MACE-MPA-0 (machine-learned potential) run on Al2BAs3 (P3m1), +1% biaxial strain in the (0001) plane finished: strain energy per atom = 1.985 meV atom⁻¹, average in-plane normal stress (+ tensile, − compressive) = 1.549 GPa
SOGGA run on tetragonal BeZnSe2 (P-4m2), -2% uniaxial deformation along [001] finished: strain energy per atom = 1.706 meV atom⁻¹, tension-positive uniaxial stress = -1.341 GPa
r²SCAN run on wurtzite cadmium sulfide (P63mc), -1% uniaxial deformation along [1-100] finished: strain energy per atom = 0.454 meV atom⁻¹, tension-positive uniaxial stress = -0.466 GPa
LAK run on tetragonal MgInBr2Cl (P4/mmm), +3% uniaxial deformation along [110] finished: strain energy per atom = 2.836 meV atom⁻¹, tension-positive uniaxial stress = 1.120 GPa